Computed values

When EuVSi2O7 in C2 is calculated with HSE06, the maximum absolute local magnetic moment on Eu (atomic-sphere integration) is 5.92 μB and the maximum absolute local magnetic moment on V (atomic-sphere integration) is 1.49 μB.
We ran HSE06 on monoclinic BaMn3P4O14 in P21/c and found that its maximum absolute local magnetic moment on Mn (atomic-sphere integration) is 4.30 μB.
When triclinic C13H11Cl2CuN3OS in P-1 is calculated with HSE06, the maximum absolute local magnetic moment on Cu (atomic-sphere integration) is 0.64 μB.
When rhombohedral Pa4CeN5 in R-3m is calculated with HSE06, the maximum absolute local magnetic moment on Ce (atomic-sphere integration) is 0.85 μB.
When monoclinic C4H6CuN6Na2O4 in P2/c is calculated with HSE06, the maximum absolute local magnetic moment on Cu (atomic-sphere integration) is 0.68 μB.
We ran HSE06 on cubic IrYRa2O6 in Fm-3m and found that its maximum absolute local magnetic moment on Ir (atomic-sphere integration) is 0.93 μB and its maximum absolute local magnetic moment on O (atomic-sphere integration) is 0.10 μB.
We ran HSE06 on monoclinic RhMnLa2O6 in C2/m and found that its maximum absolute local magnetic moment on Mn (atomic-sphere integration) is 3.30 μB.
We ran HSE06 on Li3Ni4FeO8 in P-1 and found that its maximum absolute local magnetic moment on Fe (atomic-sphere integration) is 4.01 μB, its maximum absolute local magnetic moment on Ni (atomic-sphere integration) is 1.68 μB and its maximum absolute local magnetic moment on O (atomic-sphere integration) is 0.21 μB.
We ran HSE06 on orthorhombic ZrGaBa2Te5 in Cmc21 and found that its maximum absolute local magnetic moment on Zr (atomic-sphere integration) is 0.44 μB.
We ran HSE06 on orthorhombic VLa3O6 in Cmc21 and found that its maximum absolute local magnetic moment on V (atomic-sphere integration) is 1.45 μB.
We ran HSE06 on TlCaCo2Cl8 in P-1 and found that its maximum absolute local magnetic moment on Co (atomic-sphere integration) is 2.73 μB and its maximum absolute local magnetic moment on Cl (atomic-sphere integration) is 0.20 μB.
We ran HSE06 on thiospinel Ni2CuS4 and found that its maximum absolute local magnetic moment on Ni (atomic-sphere integration) is 0.92 μB, its maximum absolute local magnetic moment on Cu (atomic-sphere integration) is 0.16 μB and its maximum absolute local magnetic moment on S (atomic-sphere integration) is 0.12 μB.